Formula; Case; Functional; Remark; 0 K thermochemical limit for the reaction [eV]
electron-induced dipolar dissociation of gaseous ZrH2 into H⁻ and ZrH⁺; -; B2GP-PLYP-D3(BJ)//ωB97X-D3(BJ); not checked against measurements; 8.99
the gas-phase dissociative ionization e⁻ + RhOCl → RhO + Cl⁺ + 2 e⁻; -; PBE0-D3(BJ)//ωB97X-D3(BJ); not checked against measurements; 16.24
O⁺ fragment ion production via e⁻ + PdO(OH) → Pd(OH) + O⁺ + 2e⁻ in the gas phase; -; CCSD(T)//ωB97X-D3(BJ); not checked against measurements; 16.34
gas-phase ion-pair formation e⁻ + MgH(iPr) → MgH⁻ + iPr⁺ + e⁻; -; r2SCAN-D4//ωB97X-D3(BJ); not checked against measurements; 8.53
dissociative electron capture by gaseous SiH2(NCO) to give SiH(NCO)⁻ and atomic hydrogen; -; PBE0-D3(BJ)//ωB97X-D3(BJ); not checked against measurements; 1.28
dissociative electron attachment to gas-phase CH3CF2 yielding F⁻ and CH3CF; parent molecule: 1,1-difluoroethyl radical; B2GP-PLYP-D3(BJ)//ωB97X-D3(BJ); not checked against measurements; 1.34
gas-phase electron-impact dissociative ionization e + ScCl3(AsH3) → ScCl3⁺ + AsH3 + 2e; -; r2SCAN-D4//ωB97X-D3(BJ); not checked against measurements; 11.43
the gas-phase ion-pair formation e⁻ + ZrCpBr → ZrCp⁺ + Br⁻ + e⁻; -; r2SCAN-D4//ωB97X-D3(BJ); not checked against measurements; 7.10